Simulation summary

| crystal | system | theory | remark | mean energy of the lowest Sb p level in the valence band (above the valence band edge) [eV] | bottom of the lowest Sb p level in the valence band (above the valence band edge) [eV] | top of the lowest Sb p level in the valence band (above the valence band edge) [eV] | filling of the lowest Sb p level in the valence band [%] | share on Sb of the lowest Sb p level in the valence band [%] |
|---|---|---|---|---|---|---|---|---|
| 3C-SiC crystal (F-43m) with 1.5×10²¹ antimony atoms per cubic centimeter incorporated on 3.12% of its carbon sites | neutral dopants in a periodic supercell, undoped r2SCAN lattice parameters, without SOC | HSE06 on r2SCAN geometries | not checked against measurements | -0.810 | -0.810 | -0.810 | 100 | 36 |